ScAl7N8 (space group Cm), platinum substitutional on scandium (Pt(Sc)), ordered phase of the alloy
functional: DD-RSH-CAM
r_min(Pt–N), charge state q = +3: 1.89 Å
Pt dopant offset from the lattice site at q = +3: 0.09 Å
r_min(Pt–N), charge state q = +2: 1.95 Å
Pt dopant offset from the lattice site at q = +2: 0.11 Å
r_min(Pt–N), charge state q = +1: 1.99 Å
Pt dopant offset from the lattice site at q = +1: 0.05 Å

InAl7N8 (space group Cm), interstitial platinum (Pt(i)), ordered phase of the alloy
functional: r2SCAN
r_min(Pt–N), charge state q = +4: 2.13 Å
r_min(Pt–N), charge state q = +2: 1.83 Å
r_min(Pt–N), charge state q = +1: 1.89 Å
r_min(Pt–N), charge state q = 0: 2.03 Å